First-principles data

1. amorphous Si3N4 with 4.3 NH2 and 4.3 NH per nm², HfCl4 adsorbed on a full inhibitor layer of pivalic acid (bound by tBuCOOH + NH2* → C5H9O2* + NH3; 3.4 per nm²), 1.16 nm² cell: r²SCAN+rVV10 (remark: not checked against measurements; one patch of a glass that a learned potential made; the slab has a lower form) E$_{ads}$ of the molecule (negative = bound) -0.38 eV
2. Hf(NEt2)4 adsorbed on TiN(111), with a full layer of NH in the places of the next N, coverage 0.68 per nm², intact: r²SCAN+rVV10 (remark: an idealized termination) minimum nonbonded H(ads)···H(surf) distance 1.98 Å, largest C-C bond length change upon adsorption -0.013 Å, maximum change in Hf–N bond length upon adsorption 0.012 Å
3. F_O defect in amorphous InGaZnO$_{4}$ with a low mass density of 4.75 g cm⁻³, site-averaged value: HISS (remark: a learned potential made the glass; not checked against measurements; some of its traps are shallow in r2SCAN, and may ionise in a larger cell) transition level (-/+) below E$_{c}$ -0.12 eV
4. Σ3 (110) twist grain boundary in diamond-cubic Si: HSE06 (remark: from thin grains and few k-points, so it can be tenths of an eV off) calculated band gap E$_{g}$ 1.35 eV, highest occupied level minus bulk valence band maximum -0.05 eV, lowest unoccupied level relative to the bulk conduction band minimum 0.16 eV
5. C40 TaSi2(0001) / 7 atomic planes of Ta-terminated rock-salt TaN(111) / C40 TaSi2(0001) junction, bottom layer first, near-coincidence cell with 3, 7 and 3 surface unit cells, strain no more than 0.4%, twist angles between neighbouring crystals' close-packed directions θ$_{1}$ = 17°, θ$_{2}$ = 17°: PBEsol (remark: the same calculation in r2SCAN missed its lab check; an idealized interface) work of adhesion between the TaN and the upper TaSi$_{2}$ 4.99 J/m2
6. [CeF3(OH)]⁻(aq), tetrahedral, doublet: ωB97M-V/SMD//B3LYP-D4 with no outer waters IAO net charge q(Ce) 1.51 e, mean IAO partial charge on the F ligands -0.64 e, IAO charge on the hydroxide ligand -0.59 e, IAO charge on the most positive H 0.364 e, spin density condensed to the cerium atom 1.01
7. SiCl$_{4}$ on Ni/Si-terminated NiSi(111): detailed balance with unit sticking on rev-vdW-DF2 (remark: this method missed its lab check on binding energies) log10 of the desorption rate constant in s⁻¹ at 200 °C 12.0, log10 of the desorption rate constant in s⁻¹ at 300 °C 12.5, log10 of the desorption rate constant in s⁻¹ at 400 °C 12.9
8. gaseous Mg(vinyl)Cl⁺, doublet, cation of: chloro(vinyl)magnesium: ωB97X-D3(BJ) Mg partial atomic charge (Hirshfeld) 0.86 e, vinyl group Hirshfeld charge 0.42 e, Cl partial atomic charge (Hirshfeld) -0.28 e, Hirshfeld atomic spin population of magnesium 0.08, Hirshfeld α − β electron population of the CH=CH₂ ligand 0.92, Hirshfeld atomic spin population of chlorine 0.01
9. Mo (space group Im-3m, #229), Ir on Mo's site at the 1/2⟨111⟩ edge dislocation, b = 1/2⟨111⟩, ξ ∥ ⟨112⟩, (110) glide plane, defect repeated periodically every 7.7 Å along the line: RPBE on PBEsol geometries (remark: the same calculation in r2SCAN missed its lab check in other metals) defect–dislocation interaction energy, with attraction counted as positive 1.02 eV
10. gaseous Fe(CO)4(OH2)⁺, doublet, cation of: aquatetracarbonyliron: ωB97X-D3(BJ) shortest central atom–ligand distance d(Fe–C) 1.846 Å, max. central atom-ligand distance d(Fe-C) 1.946 Å, centre-to-ligand Fe–O distance 2.065 Å, narrowest C–Fe–C angle 88 deg, largest C–Fe–C bond angle 172 deg, smallest C–Fe–O bond angle 90 deg
11. a-In–Ga–Zn–O with cation ratio In:Ga:Zn = 10:1:1, Ga atom (bonded to 4 O; 3.15 Å from the defect) at interstitial H (charge -1; as H on metal; nearest metals In at 1.9 Å, In at 2.3 Å, In at 2.9 Å, Ga at 3.1 Å and Ga at 3.4 Å): r2SCAN (remark: such values missed their lab check; a learned potential made the glass; usually not the lowest form at this charge) ⁷¹Ga quadrupolar coupling constant C_Q -15.0 MHz, EFG asymmetry parameter η 0.70
12. clean Ge(001)-(2×1) apart from the reaction site, reaction SiH2Cl* → SiH2* + Cl* (decomposition of an adsorbed fragment; the group's Cl moves to a surface Ge atom that is three or more bonds from its site, and its Si atom bonds to a surface Ge atom that is two bonds from its site) at the two atoms of one dimer (Ge-SiH2Cl and Ge-Cl), 2.56 nm² simulation cell: r²SCAN+rVV10 (remark: this method missed its lab check on barriers; a higher saddle may lie on the way; a state with two lone dangling bonds may have a lower, spin-polarized form; other bonds change too) activation energy 1.35 eV, energy barrier of the reverse step 0.90 eV
13. surface-hydroxylated m-ZrO$_{2}$(001) (7.5 OH_br/nm²), Cl atom (in ClMoO2; bonded to Mo; accepting an H bond from O) of the adsorbed product of the step O-H* + MoO2Cl2 → O-MoO2Cl* + HCl, adsorbed at an areal density of 0.93/nm²: r²SCAN ΔSCF on r²SCAN+rVV10 geometries (remark: not checked against measurements; the product may have lower forms) Cl 2p3/2 core-level shift (CLS) from the line of Cl bound to Mo in gas-phase MoO$_{2}$Cl$_{2}$ -3.04 eV, ΔBE_initial(Cl 2p3/2) vs. Cl bonded to Mo in MoO$_{2}$Cl$_{2}$(g) -1.70 eV, final-state contribution to the Cl 2p3/2 core-level shift relative to Cl bonded to Mo in gas-phase MoO$_{2}$Cl$_{2}$ -1.34 eV
14. single gas-phase pair of neutral Pd and Os atoms, state: lowest found, energy reference: free atoms: scalar-relativistic PBE0 (remark: not checked against measurements) interaction energy at a separation of 0.4 Å 7841.7 eV, interaction energy at a separation of 0.45 Å 5422.9 eV, interaction energy at a separation of 0.5 Å 3844.1 eV, interaction energy at a separation of 0.6 Å 2083.6 eV, interaction energy at a separation of 0.7 Å 1192.8 eV, interaction energy at a separation of 0.8 Å 693.0 eV
15. amorphous SiO$_{2}$ surface bearing 4.1 OH groups per nm², reaction O-H* + Ru(EtCp)2 → O-Ru(EtCp)* + EtCpH (Ru(EtCp)2 = bis(ethylcyclopentadienyl)ruthenium) at a full inhibitor layer of butyltrihydroxysilane (bound by Si(nBu)(OH)3 + H* → SiC4H11O2* + H2O; 2.8 per nm²), less one molecule per cell,, 1.45 nm² periodic slab model: optB88-vdW//r²SCAN+rVV10 (remark: not checked against measurements; one patch of a glass that a learned potential made; the separated products may be too high; the slab has a lower form) ΔE$_{r}$ for non-interacting reactants going to non-interacting products 1.11 eV
16. Si-terminated bare CoSi$_{2}$(111) surface (outermost trilayer Si-Co-Si), N atom (in C8H24N4Ta; bonded to 2 C and Ta; one of 3 alike) of reacted Ta(NMe2)5 (split into C8H24N4Ta (on Co and Si) and C2H6N (on Si)), adsorbed at an areal density of 0.91/nm²: r²SCAN on r²SCAN+rVV10 geometries (remark: other products may be lower) ground-state Bader charge of N -1.25 e, QTAIM charge of N in the presence of the core hole, including the hole's charge -1.18 e, Bader electron gain ΔN of the adsorbate in response to core ionization (overestimates the transferred charge) 0.73, highest minus lowest initial-state N 1s core-level shift (CLS) among like atoms 0.55 eV
17. Al(C$_{2}$H$_{5}$)$_{3}$F* → Al(C$_{2}$H$_{5}$)$_{2}$F* + C$_{2}$H$_{5}$* on Al/Ir-terminated IrAl(110): optB88-vdW//rev-vdW-DF2 (remark: this method puts whole depositions too far uphill; a bond is so stretched that an adsorbate may be little more than its pieces) Δ$_{r}$E for separately adsorbed species -0.82 eV
18. Si$_{0.5}$Ge$_{0.5}$(100)-(2×1) slab with every dimer atom bonded to a single Cl, etch step (*Si)SiCl3 + *Ge-Cl → *Si-*Ge + SiCl4(g), where the two that stay were already bonded before the step (SiCl4 leaving, with a neighbour's Cl; once the site has reacted with 2 HCl), in-plane supercell area: 1.22 nm2: transition-state theory on rev-vdW-DF2//r²SCAN+rVV10 (remark: r2SCAN+rVV10 missed its lab check on barriers; includes the strain of a crowded layer; one random arrangement of the alloy) log10(k [s⁻¹]) of the activated step at 25 °C -4.6, log10(k [s⁻¹]) of the activated step at 250 °C 3.1, log10(k [s⁻¹]) of the activated step at 600 °C 7.2
19. B-Nb$_{2}$O$_{5}$, H interstitial: HSE06 (remark: a lower state may be missing; not checked against measurements) 0–0 transition energy for hole capture starting from charge state 0 3.66 eV, E$_{rel}$ (h⁺ capture at q = 0) 0.76 eV, mean phonon energy of the q → q + 1 hole-capture transition with q = 0 93 meV, lower bound to the Huang-Rhys S factor for hole capture at a centre in charge state 0 8.1, classical nonradiative hole-trapping barrier (defect charge 0 before capture) 2.76 eV, photoluminescence peak energy for radiative recombination of a valence-band hole with the defect in charge state 0 2.90 eV
20. the gas-phase reaction WO3 → WO2 + O: CCSD(T)//PBE0-D3(BJ) (remark: not checked against measurements) enthalpy of reaction at 298 K 577.4 kJ/mol
21. dissociation of gaseous NiO(OH) into NiO and OH: ωB97M-V//ωB97X-D3(BJ) (remark: not checked against measurements) bond strength (BDE, 0 K) 3.49 eV
22. wet-etch step in which HBr in water breaks the In-N bond of the InN cluster model InCl$_{2}$(H$_{2}$O)-NH$_{2}$, pathway with the new ligand coordinating to the metal first, 3 additional explicit waters, preformed etchant complex at 1 mol/L: LC-ωPBE-D3(BJ)/SMD//B3LYP-D4 (remark: this method missed its lab check; the change with temperature is unreliable; the metal has fewer neighbors than in many solids, so may react far more easily than its film; the metal may hold too few waters; ωB97M-V's barriers on metals are below measured ones) log10(k$_{Eyring}$/s⁻¹) per bond at 80 °C with 1 mol/L pre-associated etchant 5.0
23. gaseous TiF4(PH3), name: tetrafluoro(phosphine)titanium: binary-encounter-Bethe (BEB) theory on Hartree-Fock orbitals with an ωB97M-V threshold (remark: not checked against measurements; Hartree-Fock's electronic state may differ from DFT's) Maxwellian EII rate coefficient at kT_e = 2 eV 6.7e-17 m³/s, Maxwellian EII rate coefficient at kT_e = 3 eV 7.5e-16 m³/s, Maxwellian EII rate coefficient at kT_e = 5 eV 6.9e-15 m³/s, Maxwellian EII rate coefficient at kT_e = 10 eV 4.9e-14 m³/s
24. gaseous Te(SiMe3)Cl, name: chloro(trimethylsilyl)tellurium: ωB97M-V//ωB97X-D3(BJ) cation relaxation energy (E$_{relaxed}$ − E$_{neutral}$ geometry) -0.24 eV, energy change of the anion on relaxation from the neutral geometry -1.14 eV